Calculated properties

r²SCAN+rVV10 with HSE06 band edges gives a vertical PbBi2Te4/SnS2 heterostructure of monolayers a conduction band step from SnS2 to PbBi2Te4 of -0.312 eV.
DFT-r2SCAN predicts that a neutral gadolinium vacancy (V_Gd) in Gd2Zn(SO4)2(TeO3)2 [P-1] (Gd-rich) has an unrelaxed defect formation energy of 16.57 eV.